Computed values

We ran r2SCAN+rVV10 on the band of the O-H stretch of hydrogen-bonded OH bonded to Si (one mode per cell) at the reacting site before the step O-HfCl(OH)2* + H2O → O-Hf(OH)3* + HCl (earlier: HfCl4 binds at O-H and loses Cl as HCl, then H2O replaces the grafted group's Cl with OH, releasing HCl (twice)) on α-cristobalite SiO2(101) slab bearing 4.9 single silanols (≡Si-OH) per square nanometer of surface (1.6 nm² cell) (remark: such values missed their lab check in r2SCAN+rVV10; rough for a hydrogen-bonded group) and found that its anharmonicity-corrected wavenumber (Morse model) is 3158 cm^-1.